C2H8ClNS (space group P21/c, No. 14) by r²SCAN + SOC => SOC-induced valence-band spin splitting 0.00 meV, linear spin-splitting coefficient for holes 0.00 eV Å, SOC-induced conduction-band spin splitting 0.00 meV, CB spin-splitting coefficient α 0.00 eV Å
LiAgMgF4 (space group Imma, No. 74) by r²SCAN + SOC => SOC-induced valence-band spin splitting 0.00 meV, linear spin-splitting coefficient for holes 0.00 eV Å, SOC-induced conduction-band spin splitting 0.00 meV, CB spin-splitting coefficient α 0.00 eV Å
C14H20Se4 (space group P21/c, No. 14) by r²SCAN + SOC => SOC-induced valence-band spin splitting 0.00 meV, linear spin-splitting coefficient for holes 0.00 eV Å, SOC-induced conduction-band spin splitting 0.00 meV, CB spin-splitting coefficient α 0.00 eV Å
Ag2CdSiSeS3 (space group Cm, No. 8) by r²SCAN + SOC => SOC-induced valence-band spin splitting 21 meV, SOC-induced conduction-band spin splitting 1 meV, CB spin-splitting coefficient α 0.12 eV Å
CdAl2Se2S2 (space group C2, No. 5) by r²SCAN + SOC => SOC-induced valence-band spin splitting 16 meV, linear spin-splitting coefficient for holes 0.17 eV Å, SOC-induced conduction-band spin splitting 0.00 meV, CB spin-splitting coefficient α 0.10 eV Å
CaSbF5 (space group C2/c, No. 15) by r²SCAN + SOC => SOC-induced valence-band spin splitting 0.00 meV, linear spin-splitting coefficient for holes 0.00 eV Å, SOC-induced conduction-band spin splitting 0.00 meV, CB spin-splitting coefficient α 0.00 eV Å
Ca2CdSbP (space group Cmc21, No. 36) by r²SCAN + SOC => SOC-induced valence-band spin splitting 16 meV, linear spin-splitting coefficient for holes 0.80 eV Å, SOC-induced conduction-band spin splitting 0.00 meV
Tl2Zr3OF12 (space group R-3m, No. 166) by r²SCAN + SOC => SOC-induced valence-band spin splitting 0.00 meV, linear spin-splitting coefficient for holes 0.00 eV Å, SOC-induced conduction-band spin splitting 0.00 meV, CB spin-splitting coefficient α 0.00 eV Å
Tl2ThTeO6 (space group Fm-3m, No. 225) by r²SCAN + SOC => SOC-induced valence-band spin splitting 0.00 meV, linear spin-splitting coefficient for holes 0.00 eV Å, SOC-induced conduction-band spin splitting 0.00 meV, CB spin-splitting coefficient α 0.00 eV Å
KBiTe2O8 (space group C2/c, No. 15) by r²SCAN + SOC => SOC-induced valence-band spin splitting 0.00 meV, linear spin-splitting coefficient for holes 0.00 eV Å, SOC-induced conduction-band spin splitting 0.00 meV, CB spin-splitting coefficient α 0.00 eV Å
CaAgSb (space group Pnma) by r²SCAN + SOC => SOC-induced valence-band spin splitting 0.00 meV, linear spin-splitting coefficient for holes 0.00 eV Å, SOC-induced conduction-band spin splitting 0.00 meV, CB spin-splitting coefficient α 0.00 eV Å
K4MgZnSn2 (space group C2/m, No. 12) by r²SCAN + SOC => SOC-induced valence-band spin splitting 0.00 meV, linear spin-splitting coefficient for holes 0.00 eV Å, SOC-induced conduction-band spin splitting 0.00 meV, CB spin-splitting coefficient α 0.00 eV Å
CsIn3 (space group I-4m2, No. 119) by r²SCAN + SOC => SOC-induced valence-band spin splitting 57 meV, SOC-induced conduction-band spin splitting 27 meV
LiScPdGe (space group F-43m) by r²SCAN + SOC => SOC-induced valence-band spin splitting 7 meV, SOC-induced conduction-band spin splitting 0.00 meV
Tl4GeSiS6 (space group P1, No. 1) by r²SCAN + SOC => SOC-induced valence-band spin splitting 4 meV, SOC-induced conduction-band spin splitting 41 meV
Li2Pb9(P4O13)2(P2O7)2 (space group P-1, No. 2) by r²SCAN + SOC => SOC-induced valence-band spin splitting 0.00 meV, linear spin-splitting coefficient for holes 0.00 eV Å, SOC-induced conduction-band spin splitting 0.00 meV, CB spin-splitting coefficient α 0.00 eV Å